Simulation summary

Compound	Space group	Method	Result
MgCd2P2	P-3m1	r2SCAN with spin–orbit coupling	r2SCAN gap with the coupling 0.73 eV
orthorhombic La3Al	Pmmn, no. 59	r2SCAN	unscreened plasma energy of free electrons 3.34 eV; least unscreened plasma energy over polarisations 2.90 eV; lowest plasmon 11.19 eV; plasmonic quality −ε1/ε2 at 633 nm 0.29; sunlight absorbed by an opaque piece 34 %; daylight through a 10 nm film 16 %
tetragonal AgCd2InSe4	I-42m, no. 121	r2SCAN+rVV10 shifted to the HSE06 gap	refractive index at long wavelengths 2.61; electronic permittivity 6.80; refractive index at 589 nm 2.77; birefringence at long wavelengths 0.012; birefringence at 589 nm 0.073; onset of direct absorption at 1 per μm 1.28 eV
tetragonal Ba4CuZn	P4/mmm, no. 123	r2SCAN+rVV10	unscreened plasma energy of free electrons 2.90 eV; least unscreened plasma energy over polarisations 2.04 eV; lowest plasmon 7.73 eV; plasmonic quality −ε1/ε2 at 633 nm 0.48; sunlight absorbed by an opaque piece 46 %; daylight through a 10 nm film 46 %
tetragonal BaLa2MnSe5	I4/mcm, no. 140	r2SCAN+rVV10	field gradient Vzz (Ba) -2.37 ×10²¹ V/m²; field gradient's asymmetry (Ba) 0.00; quadrupole coupling size (Ba) 13.5 MHz; highest NQR line (Ba) 6.76 MHz; field gradient Vzz (La) -3.61 ×10²¹ V/m²; field gradient's asymmetry (La) 0.31
NaCaGdF6	P3	r2SCAN	formation energy -4.06 eV/atom
Mg3Pt12Ga	P4/mmm	r2SCAN	formation energy -0.58 eV/atom
tetragonal BaNb2As2	I4/mmm, no. 139	r2SCAN	mean interband ε2 from 800 to 2500 nm 10
monoclinic Sc4SnBiTe2	P2/m, no. 10	r2SCAN+rVV10	plasma frequency 3.38 eV; rms Fermi velocity 6.04 ×10⁵ m/s; resistivity times mean free path 26.2 ×10⁻¹⁶ Ω m²; lowest plasma frequency 3.35 eV; highest plasma frequency 3.43 eV; resistivity times mean free path along best axis 25.6 ×10⁻¹⁶ Ω m²
tetragonal Ba13Sn8Si6P22	I-42m, no. 121	r2SCAN+rVV10 shifted to the HSE06 gap	refractive index at long wavelengths 3.13; electronic permittivity 9.78; refractive index at 589 nm 3.83; birefringence at long wavelengths 0.086; birefringence at 589 nm 0.158; onset of direct absorption at 1 per μm 1.68 eV
monoclinic Sr6Bi2AsSe	P2_1/c, no. 14	r2SCAN+rVV10	electrons per atom (filled shells, As 4p) 5.0; band centre from the Fermi level (filled shells, As 4p) -2.29 eV; electrons per atom (filled shells, Se 4p) 5.4; band centre from the Fermi level (filled shells, Se 4p) -4.10 eV
monoclinic Mn16GeC4	C2/m, no. 12	r2SCAN	nearest neighbours (Mn–C) 1.94 Å; nearest neighbours (Mn–Mn) 2.41 Å; nearest neighbours (Mn–Ge) 2.53 Å